(001) AlSc2N3 surface (Immm, No. 71), 18.5 Å slab; AM05; ionization potential: 3.28 eV
rock-salt hafnium nitride (Fm-3m, No. 225), neutral carbon interstitial defect, Hf-rich limit, 32-atom supercell; DFT (PBE) (remark: doubtful: it includes the strain energy of another functional's geometry); defect formation energy: 4.33 eV
ordered ZnS0.6Se0.4 (R3m, No. 160); Stillinger-Weber (force field); volume: 21.0 Å³ per atom
(11-20) Sn2CSi surface (P3m1, No. 156), 7.8 Å slab; DFT (PBE); surface energy: 0.53 J/m²